Q: What does DFT-r2SCAN give for La3Li3Sb4 (I-43d)?
A: The density is 6.019 g/cm³, the mean distance to the nearest neighbour is 2.866 Å, the lattice constant a is 10.07 Å and the mean distance from the Li site to its 8 nearest neighbours is 2.928 Å.

Task: estimate the TM result for Au2InSb (Pm).
Answer: calculated band gap 0.00 eV

When Mn3Ge (D0_22, I4/mmm) is measured, the saturation moment per atom is 0.23 μB (298 K, composition Mn3.4Ge).
Task: estimate the DFT-PBEsol result for Mn3Ge (P6_3/mmc).
Answer: magnetic moment 1.10 μB/atom

Task: estimate the DFT-HSE06 result for IrSbTe (P2_13) (+2% biaxial strain parallel to (111)) (remark: doubtful: two programs disagree under PBEsol).
Answer: electron effective mass 0.68 m_e

Measurements on ZrS2 (P-3m1) find a band gap of 1.82 eV.
Q: What does HSE06+D3(BJ) give for zirconium disulfide (ZrS2) (R-3m)?
A: The calculated band gap is 1.62 eV.

Q: What does DFT-r2SCAN give for MgPbZn4Te6 (P3m1)?
A: The calculated band gap is 0.89 eV.

Task: estimate the DFT-r2SCAN result for MoZnO2 (R-3m).
Answer: volume 11.7 Å³/atom

Q: What does PET-OMat-S (machine-learned potential) give for La2Li3AlGa4 (P-4m2)?
A: The formation energy is -0.44 eV/atom.

Q: What does N12-SX give for Mg3TiRh4 (P4/mmm) (uniaxially strained by +3.6% along [001])?
A: The density of states within about 0.2 eV of the Fermi level is 0.265 states/eV per atom.

Task: estimate the optB88-vdW result for C14H8S2 (P2_1/c) (under an applied pressure of 2 GPa).
Answer: calculated smallest direct gap 2.441 eV

Q: What does DFT-HSE06 give for TaNO (C2/m) (-0.8% biaxial strain parallel to (100))?
A: The longest distance from O to its first shell of neighbours is 1.963 Å and the strain normal to the (100) plane is 0.845 %.

Task: estimate the DFT-PBEsol result for Rb2TeBr2Cl2I2 (C2/m) (uniaxially strained by -4.5% along [010], zero transverse strain) (remark: doubtful).
Answer: electron effective mass 0.37 m_e

Q: What does RS-DDH give for C6H9BF3NO (P2_1/c)?
A: The calculated smallest direct gap is 6.780 eV.

Task: estimate the DFT-HSE06 result for W5Al (C2/m).
Answer: elastic Debye temperature 382.5 K

Task: estimate the PET-OMAD-S (machine-learned potential) result for RbBe4As3 (P4/mmm).
Answer: bulk modulus 49 GPa

Q: What does DFT-HSE06 give for SrHg2InBi (C2/m) (remark: doubtful: it includes the strain energy of another functional's geometry)?
A: The formation energy is -0.39 eV/atom.

Task: estimate the DFT-PBEsol result for In3P2As (I-4m2).
Answer: volume 26.2 Å³/atom

Q: What does PET-OMat-S (machine-learned potential) give for Lu2SbBi (R-3m)?
A: The elastic constant C44 is 42.89 GPa, the Poisson's ratio (Hill average) is 0.275, the longitudinal speed of sound in a polycrystal is 3.136 km/s, the transverse speed of sound in a polycrystal is 1.748 km/s and the elastic Debye temperature is 187.8 K.

Task: estimate the DFT-PBEsol result for alpha-NbPd3 (-1.5% biaxial strain parallel to (110)).
Answer: calculated band gap 0.00 eV

Q: What does DFT-PBEsol give for Ru7Co (R-3m)?
A: The density is 11.88 g/cm³, the mean distance to the nearest neighbour is 2.436 Å, the lattice constant a is 4.207 Å, the lattice constant c is 20.97 Å and the mean distance from the Ru site to its 8 nearest neighbours is 2.639 Å.

Task: estimate the DFT-r2SCAN result for YCo3Ni2 (P6/mmm) (magnetic configuration: parallel) (remark: doubtful).
Answer: volume 13.7 Å³/atom

Task: estimate the MACE-MPA-0+D3(BJ) (machine-learned potential) result for Ba3SiN3 (R-3).
Answer: lowest optical phonon at the zone centre (negative if imaginary) 60.06 cm⁻¹

Q: What does AM05 give for CoNiAgSb4 (C2/m)?
A: The density of states within about 0.4 eV of the Fermi level is 0.558 states/eV per atom.

Task: estimate the SG4 result for C4H9N5 (C2/c) (-0.5% biaxial strain parallel to (001)) (remark: doubtful).
Answer: hole mass (harmonic mean over directions) 3.571 m_e